DFT results

r2SCAN predicts that MnFe4Rh2 (I4/mmm) has a ρ$_{calc}$ of 8.87 g/cc, an E$_{hull}$ (compound itself excluded from the hull) of 19 meV per atom, an E$_{coh}$ of 4.88 eV per atom and an electronic DOS g(E$_F$) of 0.55 per eV per atom. HSEsol gives CaCu$_4$P$_2$ (R$\bar{3}$m, no. 166) a calculated band-gap energy of 0.00 eV. HSE06 gives RbSnI$_3$ (Pnma, no. 62) a calculated lowest direct bandgap of 1.36 eV and a calculated energy gap including spin-orbit interaction of 1.08 eV. derived from G₀W₀@HSE06 predicts that RbCdBr$_3$ (Pm$\bar{3}$m, no. 221) (start: HSE06) has a G0W0 correction to the HSE06 band gap of 1.22 eV.